crystal, case, method, remark, E_form at the VBM (q = +2) [eV], E_form at the VBM (q = +1) [eV], E_form at the VBM (q = 0) [eV]
NiAs-type magnesium telluride, "magnesium interstitial (Mg_i), at the defect's most favorable μ limit", r2SCAN+rVV10 with HSE06 band edges, further charges may be stable, -1.00, 0.46, 1.95